Compound	Case	Theory	Remark	Result
Ge(100)-(2×1), with one H on each dimer atom	band of the skeletal bend at N bonded to two C and Ge (mixed with the Ge-N stretch of N bonded to two C and Ge; skeletal bend at Ge bonded to three Ge and N; one mode per cell) at the reacting site after the step Ge-H* + SiMe3(NMe2) → Ge-NMe2* + SiHMe3, 1.3 nm² cell	rev-vdW-DF2	not checked against measurements; the product may have lower forms	infrared intensity (per cell, field normal to the surface) 2.1 km/mol
GaN(10-10) with 1 ML OH atop surface Ga and 1 ML H atop surface N (one per site)	band of the Ga-O stretch of OH bonded to Ga (mixed with the antisymmetric Ga-N stretch of NH bonded to three Ga; skeletal bend at NH bonded to three Ga; 6 modes per cell), slab model with a cell area of 1.0 nm²	r2SCAN+rVV10	not checked against measurements	infrared intensity (per cell, field normal to the surface) 130 km/mol
bare molybdenum (110) substrate	band of the up-and-down vibration of H bonded to three Mo (mixed with the in-plane vibration of H bonded to three Mo; 2 modes per cell) at the reacting site after the step H2 → H* + H* (H2 dissociates at a bond to H), slab model with a cell area of 1.1 nm²	rev-vdW-DF2	not checked against measurements; the product may have lower forms	infrared intensity (per cell, field normal to the surface) 0.6 km/mol
H-saturated Si(100)-2×1 (two H per dimer, one on each Si)	band of the bend of SiH bonded to three Si (8 modes per cell) at the reacting site after the step Si-H* + MoCl5 → Si-MoCl4* + HCl, slab model with a cell area of 1.2 nm²	rev-vdW-DF2	not checked against measurements; the product may have lower forms	infrared intensity (per cell, field normal to the surface) 1.1 km/mol
α-cristobalite SiO2(101) with 4.9 single silanols per nm²	band of the skeletal bend at N bonded to two C and Hf (mixed with the torsion of CH3 bonded to N; Hf-N stretch of N bonded to two C and Hf; one mode per cell) at the reacting site after the step O-Hf(C5H5)(NMe2)2* → O-HfH(C5H5)(NMe2)* + MeN=CH2 (earlier: HfCp(NMe2)3 binds at O-H and loses NMe2 as HNMe2), 1.6 nm² cell	r2SCAN+rVV10	not checked against measurements; the product may have lower forms	infrared intensity (per cell, field normal to the surface) 1.2 km/mol
clean monoclinic HfO$_2$(-111) surface	band of the skeletal bend at N bonded to two C and two Hf (mixed with the rock of CH3 bonded to N; the higher in wavenumber of 2 such; one mode per cell) at the reacting site after the step SiMe3(NMe2) → SiMe3* + NMe2*, slab model with a cell area of 1.3 nm²	r2SCAN+rVV10	not checked against measurements; the product may have lower forms	infrared intensity (per cell, field normal to the surface) 3.1 km/mol
β-phase Si$_3$N$_4$ (0001) surface with areal densities of 6.0 NH$_2$/nm² and 6.0 NH/nm²	band of the antisymmetric Si-N stretch of N bonded to Hf and two Si (one mode per cell) at the reacting site before the step N-HfCl3* + NH3 → N-HfCl2(NH2)* + HCl (earlier: HfCl4 binds at N-H and loses Cl as HCl), slab model with a cell area of 1.5 nm²	PBEsol	not checked against measurements; rough, from few k-points	infrared intensity (per cell, summed over both in-plane directions) 720 km/mol
hydroxylated α-Al$_2$O$_3$(0001) slab bearing 15.3 bridging OH per square nanometer of surface	band of the Al-O stretch of OH bonded to two Al (mixed with the motion of the slab's own bonds; 2 modes per cell) at the reacting site after the step O-H* + O-HfCl3* → (O)2HfCl2* + HCl (earlier: HfCl4 binds at O-H and loses Cl as HCl), slab model with a cell area of 1.4 nm²	PBEsol	not checked against measurements; the product may have lower forms; less sure, as it couples to atoms that were held	infrared intensity (per cell, field normal to the surface) 19 km/mol
Ru(0001), with a full layer of H in fcc hollows	band of the up-and-down vibration of H bonded to three Ru (16 modes per cell), 1.0 nm² cell	r2SCAN+rVV10	not checked against measurements	infrared intensity (per cell, field normal to the surface) 2.0 km/mol
AlN(0001), with NH2 on three in four of the top Al atoms and NH3 on the rest	band of the umbrella of NH3 bonded to Al (3 modes per cell), 1.0 nm² cell	rev-vdW-DF2	not checked against measurements; the slab has an unscreened polarization field	infrared intensity (per cell, field normal to the surface) 89 km/mol
4H-SiC(11-20) covered with hydrogen except at the reacting site	band of the Si-H stretch of SiH3 bonded to C (the higher in wavenumber of 2 such; one mode per cell) at the reacting site after the step SiH4(g) → SiH3* + H* (at two bonded surface atoms (bare Si and bare C)), slab model with a cell area of 1.1 nm²	rev-vdW-DF2	not checked against measurements; the product may have lower forms	infrared intensity (per cell, field normal to the surface) 13 km/mol